DFT results

compound, space group, system, functional, r2SCAN-calculated energy of nondissociative adsorption of NH₃ [eV]
MgZr₄N₅, "I4/m, No. 87", (0 0 1) surface, DFT-r2SCAN, -0.73
SrCu, "P6₃/mmc, No. 194", (0001) surface, DFT-r2SCAN, -0.60
SrCuSn3, Cmmm, (131) surface, DFT-r2SCAN, -0.79
DyCoSi2, Cmcm, (131) surface, DFT-r2SCAN, -1.12